Formula & Space group & Method & Magnetic moment [μB per atom] \\
\hline
potassium zinc antimonide KZnSb & P6₃/mmc, no. 194 & r2SCAN+rVV10 & 0.00 \\
Mg2TiPd3 & P-3m1 & DFT-PBEsol & 0.00 \\
SrLa3Cd2 & P4/mmm & DFT-r2SCAN & 0.00 \\
sodium tin iodide Na₂SnI₄ & P-1, no. 2 & DFT-r2SCAN & 0.00 \\